{"formula": "pristine NiSi(010) in the Pnma setting with b as the smallest lattice parameter", "case": "surface Ni atom (bonded to 4 Si, and to F of the adsorbate; 0.2 Å above the adsorbate-free surface's top heavy atom) beside reacted MoF6 (split into F4Mo (on Ni and Si) and 2 × F (on Si)), coverage 0.89 per nm²", "xc": "r²SCAN ΔSCF on r²SCAN+rVV10 geometries", "remark": "its lab check passed, but had no case like this; the thin slab distorts; the surface is metastable, as it has a lower form; other products may be lower", "binding energy offset of the nickel 2p3/2 photoemission peak from the substrate's own peak [eV]": -0.63, "initial-state term of ΔE_B(Ni 2p3/2) relative to the substrate line [eV]": -0.51, "final-state (screening) contribution to the Ni 2p3/2 binding energy shift from the substrate line [eV]": -0.12}